Compound & Space group & Case & Functional & Remark & Result & expt. \\
\hline
AgF & P63/mmc & - & r²SCAN+D4 & - & calculated maximum gap around the Fermi energy 0.240 eV; calculated ε(lowest unoccupied) − ε(highest occupied) 0.240 eV & AgF (rocksalt, Fm-3m): band gap = 2.8 eV (indirect) \\
ordered Si$_{0.5}$Ge$_{0.5}$ & P2$_{1}$/m, monoclinic & - & revTPSS & - & calculated maximum gap around the Fermi energy 0.447 eV; calculated ε(lowest unoccupied) − ε(highest occupied) 0.447 eV & Si0.5Ge0.5 (alloy, amorphous): optical gap = 1.45 eV (film, hydrogenated a-Si,Ge:H, about 50 at.% Ge, glow discharge, Tauc plot) \\
NbVO$_{5}$ & Pnma, orthorhombic & - & HSEsol & - & calculated maximum gap around the Fermi energy 3.299 eV; calculated ε(lowest unoccupied) − ε(highest occupied) 3.299 eV & - \\
Ga3Al3P2As4 & Pmm2 & Si substituting for As (next to 1 Al and 3 Ga), 6.25% Si & HSE06 & doubtful: the cell isn't fully relaxed & calculated maximum gap around the Fermi energy 1.642 eV; calculated ε(lowest unoccupied) − ε(highest occupied) 0.000 eV & - \\
Cd5Se2Te3 & Imm2 & neutral Te-on-Se antisite, 30-atom cell & HSE12 & - & calculated maximum gap around the Fermi energy 1.681 eV; calculated ε(lowest unoccupied) − ε(highest occupied) 1.681 eV & undoped CdSe0.4Te0.6 (alloy): band gap = 1.32 eV (minimum of gap versus composition) \\
ReSTe & F$\bar{4}$3m, cubic & Sn substitutional on Re, substitution level 1/16 & HSE06 & doubtful: the moment doesn't fit the electron count, so bands are partly filled on this k-mesh & calculated maximum gap around the Fermi energy 0.356 eV; calculated ε(lowest unoccupied) − ε(highest occupied) 0.000 eV; total magnetic moment per cell 1.75 Bohr magnetons; largest on-site spin moment 0.482 Bohr magnetons & - \\
MgCd3O4 & Cmmm & neutral Cd vacancy (site 1 of 2), 32-atom cell & HSE06 & - & calculated maximum gap around the Fermi energy 1.502 eV; calculated ε(lowest unoccupied) − ε(highest occupied) 0.000 eV & - \\
ThIn$_{2}$PbTe$_{4}$ & P2/m, monoclinic & - & HISS & - & calculated maximum gap around the Fermi energy 0.823 eV; calculated ε(lowest unoccupied) − ε(highest occupied) 0.823 eV & - \\
RbMgSbBr$_{6}$ & P312, trigonal & Te substitutional on Br, x_Te = 16.7% & AM05 & doubtful: the k-mesh, or the interpolation on it, may be too coarse & calculated maximum gap around the Fermi energy 0.762 eV & - \\
ScAlNb$_{2}$O$_{8}$ & Cm, monoclinic & N substitutional on O (site 5 of 8), substitution level 1/32 & DD-r²SCANH & - & calculated maximum gap around the Fermi energy 3.460 eV; calculated ε(lowest unoccupied) − ε(highest occupied) 3.460 eV; total magnetic moment per cell 1 Bohr magnetons; largest on-site spin moment 0.584 Bohr magnetons & - \\
Sn$_{3}$S$_{4}$Se$_{2}$ & - & neutral antisite S on the Se sublattice in a sheet, 36-atom simulation cell & r²SCAN+D3(BJ) & - & calculated maximum gap around the Fermi energy 1.575 eV; calculated ε(lowest unoccupied) − ε(highest occupied) 1.575 eV & - \\
BeZnSe$_{2}$ & Cm, monoclinic & neutral Cu interstitial defect, 32-atom simulation cell & HSE12 & - & calculated maximum gap around the Fermi energy 2.488 eV; calculated ε(lowest unoccupied) − ε(highest occupied) 0.477 eV; total magnetic moment per cell 1 Bohr magnetons; largest on-site spin moment 0.139 Bohr magnetons & - \\
AuCoF$_{6}$ & - & neutral vacancy on the Au sublattice in a sheet, 32-atom simulation cell & HSE06 & - & calculated maximum gap around the Fermi energy 2.361 eV; calculated ε(lowest unoccupied) − ε(highest occupied) 0.000 eV; total magnetic moment per cell 13 Bohr magnetons; largest on-site spin moment 2.679 Bohr magnetons & - \\
zeta-Nb$_{2}$O$_{5}$ & - & - & HSE06 & - & calculated maximum gap around the Fermi energy 4.112 eV; calculated ε(lowest unoccupied) − ε(highest occupied) 4.112 eV & Nb2O5 (phase not stated): band gap = 3.49 eV \\
KNaSn$_{2}$Cl$_{6}$ & R3, rhombohedral & - & HSE06 & - & calculated maximum gap around the Fermi energy 3.343 eV; calculated ε(lowest unoccupied) − ε(highest occupied) 3.343 eV & - \\
Zn2SiO4-V & Imma & Au substituting for Si, 1 in 4 & HSEsol & - & calculated maximum gap around the Fermi energy 1.843 eV; calculated ε(lowest unoccupied) − ε(highest occupied) 1.176 eV; total magnetic moment per cell 1 Bohr magnetons; largest on-site spin moment 0.343 Bohr magnetons & undoped Zn2SiO4 (willemite, R-3): band gap = 5.4 eV \\